First-principles data

1. amorphous phase of InGaZnO4 (270 K/ps quench), O atom (bonded to 1 In and 2 Ga; 3.21 Å from the defect) at an O vacancy (charge +2; the missing O was bonded to 1 In, 1 Ga and 2 Zn; nearest metals In at 2.4 Å, Zn at 2.4 Å, Ga at 2.6 Å, Zn at 3.0 Å and Zn at 3.2 Å): DFT (r2SCAN) (remark: such values missed their lab check; a learned potential made the glass) ¹⁷O quadrupolar coupling constant C_Q 5.27 MHz, asymmetry ηQ of the quadrupole coupling tensor 0.47
2. surface reaction Mo(NH2)Br3(ads) → Mo(HBr)(NH)Br2(ads) on Mo/N-terminated β-Mo2N(001): rev-vdW-DF2 (remark: this method missed its lab check) energy barrier for the surface reaction from the adsorbed initial state 2.90 eV
3. Si-I, substitutional Pb, charge q = 0, n_def = 1×10²⁰ cm⁻³: PBEsol (partly with r2SCAN force constants) + T-matrix and Boltzmann transport (remark: the same calculation in r2SCAN missed its lab check) κL reduction at 300 K 61 %, excess thermal resistivity at 300 K 12 m K/kW
4. amorphous SiO2 with 2.1 OSiMe3 and 2.1 OH per nm², O atom (in O4Ru; bonded to Ru; one of 2 alike) of reacted RuO4 (turned into CH3O4Ru (with CH3 from the slab, on Si)), coverage 0.69 per nm²: HSE06 ΔSCF on r2SCAN+rVV10 geometries (remark: not checked against measurements; one small patch, and a learned potential made the glass; the surface is metastable, as it has a lower form; other products may be lower) EB(O 1s) − EB(O 1s, O bonded to Ru in RuO4 gas) -2.73 eV
5. migration of the O atom deeper into Al3Ta at its Al-terminated (110) surface, O coverage 1.4 × 10¹⁴ cm⁻², on-surface → subsurface (to 2.15 Å depth), lowest-energy site for each: rev-vdW-DF2 + harmonic transition-state theory (remark: not checked against measurements) log10 k (k in s⁻¹) at 200 °C -13.7, log10 k (k in s⁻¹) at 300 °C -9.1, log10 k (k in s⁻¹) at 400 °C -5.8
6. dissociation of Ta((CH3)3CN)(NH3)* into Ta(NH3)* and (CH3)3CN* on N-terminated ε-TaN(10-11): harmonic transition-state theory on r2SCAN+rVV10//rev-vdW-DF2 (remark: the same calculation in rev-vdW-DF2 missed its lab check on barriers; the saddle has no imaginary mode on a rigid slab) log10 kf(200 °C) in s⁻¹ 2.6, log10 kf(300 °C) in s⁻¹ 4.3, log10 kf(400 °C) in s⁻¹ 5.6, log10 of the reverse rate constant in s⁻¹ at 300 °C, per site at unit coverages 4.3
7. zinc-blende InAs (F-43m, cubic), Ti substitutional on In, defects of charge +1, ignoring scattering from mobile carriers: r2SCAN + T-matrix and Boltzmann transport (remark: this method missed its lab check on dopants that give free carriers; the defect's scattering is probably a little low; the host's gap nearly or wholly closes in this functional) lattice heat conductivity for 1 × 10¹⁷ defects per cubic centimetre at 300 K 24.2 W/(m K), lattice thermal conductivity at 300 K for a defect concentration of 1 × 10¹⁸ cm⁻³ 24.0 W/(m K), lattice thermal conductivity κl (300 K, 1e19 defects/cm³) 22.6 W/(m K), lattice thermal conductivity (LTC) with 1 × 10^20 defects/cm^3 at T = 300 K 15.9 W/(m K), kL (300 K, defect conc. 1e21 cm⁻³) 7.19 W/(m K)
8. Si at the Rh(111)/TaN(0001) coincidence interface with N-terminated WC-type TaN, solute occupying an Rh site 1.4 Å from the interface plane, one per 1.00 nm², surface cells matched 16:13, rotated by 13.9°, TaN strained 1.5% and 1.5%: DFT (r2SCAN) (remark: not checked against measurements; an idealized interface, with no sites tried inside the TaN) energy of the segregated solute minus that of the solute on a substitutional site in bulk Rh -0.10 eV
9. pristine TiN(100), reaction Ru(tmm)(CO)3 → Ru(tmm)(CO)2* + CO* (Ru(tmm)(CO)3 = tricarbonyl(trimethylenemethane)ruthenium) at a full inhibitor layer of 1,2,4-triazole (bound by triazole → C2H2N3* + ½ H2; 5.6 per nm²), less one molecule per cell,, in-plane cell area 1.78 nm²: r2SCAN+rVV10 (remark: not checked against measurements; its electronic state is in doubt) final-state energy with products adsorbed, relative to reactants at infinite separation -0.39 eV
10. (100)-(2×1) Si0.5Ge0.5 with a single H on each dimer atom, after trading 1.6 H per nm² for F, reaction H(surface) + HF(g) → F(surface) + H2(g), 1.23 nm² slab cell: (RPA+rSE)@PBEsol//r2SCAN+rVV10 (remark: r2SCAN+rVV10 missed its lab check on metals; one random arrangement of the alloy) average ΔE of reaction over the coverage range from zero to the present coverage -1.16 eV
11. N on O's site in amorphous Ga2O3, at an O site originally bonded to Ga at 1.86 Å, Ga at 1.94 Å, Ga at 2.05 Å, Ga at 2.08 Å: hybrid DFT (HSE06) (remark: a learned potential made the glass; not checked against measurements, and a related check on crystals missed; one site in one model) trap level Et − Ev (1+/1-) 2.25 eV
12. amorphous In-Ga-Zn oxide (In:Ga:Zn = 4:1:1), O atom (bonded to 3 In and 1 Ga; 2.57 Å from the defect) at interstitial H (charge +1; as a hydroxyl; nearest metals Zn at 2.3 Å, In at 2.6 Å, Ga at 2.7 Å, In at 2.7 Å and In at 2.9 Å): HSE06 on r2SCAN geometries (remark: such values missed their lab check; a learned potential made the glass; includes a lasting rearrangement of the glass) ¹⁷O quadrupolar coupling constant C_Q -2.13 MHz
13. CuCl(110) surface, reaction Cu* + Cl* + 2 CNCH3(g) → Cu vacancy + CuCl(CNCH3)2(g) at a top Cu atom (originally bonded to 3 Cl), 1.60 nm² slab cell: HSE06-D3(BJ)//r2SCAN+rVV10 (remark: not checked against measurements; the whole slab distorted, so it may not be the real surface) overall reaction energy per removed atom 0.43 eV
14. amorphous gallium zinc oxide with an atomic Ga:Zn ratio of 1:2, O atom (bonded to 1 Ga and 3 Zn; 3.24 Å from the defect) at an O vacancy holding one H (charge -1; as H on metal; the missing O was bonded to 2 Ga and 2 Zn; nearest metals Ga at 1.8 Å, Zn at 2.6 Å, Zn at 2.8 Å, Zn at 3.3 Å and Zn at 3.4 Å): DFT (r2SCAN) (remark: such values missed their lab check; a learned potential made the glass; metals trap two of the electrons, and in HSE06 such forms are almost never as stable as charge +1; includes a lasting rearrangement of the glass; the sign means little, as η is near 1) ¹⁷O quadrupolar coupling constant C_Q 2.50 MHz, asymmetry ηQ of the quadrupole coupling tensor 0.91
15. slab of AlN(10-10) with one NH2 adsorbed at each top-layer Al site and one H at each top-layer N site, etch step *Al + *NH2 + HCl(g) → *Al-Cl + NH3(g) (HCl turning NH2 into NH3), A_cell = 0.93 nm²: HSE06-D3(BJ)//r2SCAN+rVV10 (remark: not checked against measurements) E(separated products) − E(separated reactants) -0.97 eV, overall reaction energy at the best site identified (reactants and products both separated) -1.09 eV
16. gas-phase reaction SiMe(NMe2)3 + HF → SiF(NMe2)3 + CH4: transition-state theory on PBE0-D3(BJ) (remark: not checked against measurements; the barrier from the reactants' complex may be much higher) log10 of the reaction frequency per molecule (s⁻¹) in 100 Pa of co-reactant at 200 °C -14.2, log10 of the reaction frequency per molecule (s⁻¹) in 100 Pa of co-reactant at 300 °C -11.4, log10 of the reaction frequency per molecule (s⁻¹) in 100 Pa of co-reactant at 400 °C -9.4
17. Ga DB backed by three N atoms near the interface of SiO2 with the polar faces of Al0.25Ga0.75N, Al0.25Ga0.75N side of interface 1 with SiO2 (Al0.25Ga0.75N(0001), metal polarity), distance 0.5 Å: DFT (r2SCAN) (remark: one site in one model; the same calculation in HSE06 failed its lab check on Si and SiC) +1/0 trap level above the Al0.25Ga0.75N valence band edge 2.45 eV
18. gas-phase dissociation Sn(OH)(Me-amd)⁺ → Sn(OH)⁺ + Me-amd, Me-amd: N,N'-dimethylacetamidinato: ωB97M-V//ωB97X-D3(BJ) (remark: not checked against measurements) reaction energy for dissociation at 0 K 2.73 eV
19. reaction PhEt* + O* → cyclo[C(CHCH3)CHCHCHCHCH]* + OH* on Mo(111), PhEt: ethylbenzene: harmonic transition-state theory on RPBE//rev-vdW-DF2 200 °C forward rate constant per site at unit coverages, log10(k/s⁻¹) 7.2, 300 °C forward rate constant per site at unit coverages, log10(k/s⁻¹) 8.2, 400 °C forward rate constant per site at unit coverages, log10(k/s⁻¹) 8.9, log10 of the reverse rate constant in s⁻¹ at 300 °C, per site at unit coverages 8.0
20. α-Al2O3(0001) surface without adsorbates, band of the Al-O stretch of O bonded to two Al and Hf (mixed with the skeletal bend at Al bonded to six O; one mode per cell) at the reacting site after the step HfCl4 → HfCl3* + Cl*, 1.4 nm² per periodic cell: r2SCAN+rVV10 (remark: the product may have lower forms) average interatomic distance in the bonds that stretch 1.784 Å, Cartesian force constant of the bonded pair projected onto the bond axis 12.7 eV/Å²
21. amorphous indium gallium oxide with an atomic In:Ga ratio of 1:5, O atom (bonded to 1 In and 3 Ga; 2.96 Å from the defect) at interstitial H (charge -1; as a hydroxyl; nearest metals Ga at 2.5 Å, In at 2.5 Å, Ga at 2.5 Å, Ga at 2.8 Å and In at 2.9 Å): LAK on r2SCAN geometries (remark: such values missed their lab check; a learned potential made the glass; metals trap two of the electrons, and in HSE06 such forms are almost never as stable as charge +1) ¹⁷O quadrupolar coupling constant C_Q -2.14 MHz
22. monoclinic HfO2 (P21/c, monoclinic), Hg substitutional on Hf, ground-state structure at each charge state q: DFT (r2SCAN) (remark: not checked against measurements) relaxation volume in charge state 0 9.8 Å³, slope of the defect formation energy versus biaxial strain in the (001) plane (tensile positive) for charge state 0 -227 meV/%, strain coefficient of the formation energy for uniaxial stress along [100], tension positive, charge state q = 0 -100 meV/%
23. CaF2 (Fm-3m, cubic), W at an interstitial site: DD-RSH-CAM (remark: the guest may have taken a host atom's site) dNN(W–F) at q = +5 1.89 Å
24. 4-layer WSe2 nanosheet with AbA–BcB–AbA–BcB interlayer registry, site order: bottom to top, uppercase = anion: rev-vdW-DF2 with spin-orbit coupling (remark: not checked against measurements) absolute Γ-point VBM position (referenced to the vacuum above) -5.072 eV, proportion of the valence-band-edge state localised in layer 1 from the bottom 11 %, proportion of the valence-band-edge state localised in layer 2 from the bottom 44 %, proportion of the valence-band-edge state localised in layer 3 from the bottom 36 %, proportion of the valence-band-edge state localised in layer 4 from the bottom 9 %, EC − E_vac,top at 0.56 of the Γ→K path -4.127 eV